With r2SCAN+rVV10, we obtain for C16H10BrNO3 (P-1) an electrons per atom (filled shells, N 2p) of 3.7, a band centre from the valence band top (filled shells, N 2p) of -6.17 eV, an electrons per atom (filled shells, Br 4p) of 5.0 and a band centre from the valence band top (filled shells, Br 4p) of -2.67 eV.
With r2SCAN, we obtain for Ag$_9$InGa$_2$ (P4/mmm) a unscreened plasma energy of free electrons of 7.91 eV, a least unscreened plasma energy over polarisations of 7.66 eV, a plasmonic quality −ε1/ε2 at 633 nm of 3.5, a sunlight absorbed by an opaque piece of 15 %, a daylight through a 10 nm film of 42 % and a width of hyperbolic range of 0.00 eV.